Simulation summary

Task: estimate the DFT-PBEsol result for trigonal Ac3O4(01-13) [P-3m1, No. 164].
Answer: workfunction 2.0 eV

Task: estimate the RPBE result for the (112) surface of Cu6Sn5 [C2/c].
Answer: workfunction 4.2 eV

Q: What does r2SCAN+rVV10 give for tetragonal Pa2GeSe(001) [I4_1/amd, No. 141]?
A: The workfunction is 3.4 eV.

Q: What does DFT-r2SCAN give for orthorhombic TaNi(011) [Pmma, No. 51]?
A: The workfunction is 4.4 eV.

Q: What does DFT-r2SCAN give for trigonal Zr30BeIn4CBi18(10-10) [P-31m, No. 162]?
A: The workfunction is 4.0 eV.

Q: What does r2SCAN+rVV10 give for the (0001) surface of corundum-type V2O3 [R-3c]?
A: The workfunction is 3.5 eV.
In experiments on V2O3 (R-3c), the work function is 4.9 eV (photoemission spectroscopy).

Q: What does DFT-r2SCAN give for monoclinic CaSc4O6(001) [C2/m, No. 12]?
A: The workfunction is 2.6 eV.

Q: What does DFT-r2SCAN give for tetragonal FeBe(101) [P4/mmm, No. 123]?
A: The workfunction is 5.0 eV.

Task: estimate the DFT-r2SCAN result for the (0001) surface of Ta2Au2C [P-3m1].
Answer: workfunction 4.3 eV

Q: What does r2SCAN+rVV10 give for tetragonal In5Bi3O(111) [I4/mcm, No. 140]?
A: The workfunction is 4.0 eV.

Q: What does DFT-r2SCAN give for monoclinic NiNbO4(40-1) [C2/m, No. 12]?
A: The workfunction is 6.3 eV.

Task: estimate the DFT-r2SCAN result for hexagonal YHf2B6(20-21) [P6/mmm, No. 191].
Answer: workfunction 3.4 eV

Q: What does DFT-r2SCAN give for the (211) surface of MnSn2 [I4/mcm]?
A: The workfunction is 4.2 eV.

Task: estimate the DFT-r2SCAN result for the (20-21) surface of LaCo2Al9 [P6/mmm] (no spin).
Answer: workfunction 4.3 eV

Q: What does r2SCAN+rVV10 give for the (0001) surface of Mg2ZrN2 [P-3m1]?
A: The workfunction is 4.5 eV.

Q: What does DFT-r2SCAN give for the (111) surface of Hf2RePt [Fm-3m]?
A: The workfunction is 3.8 eV.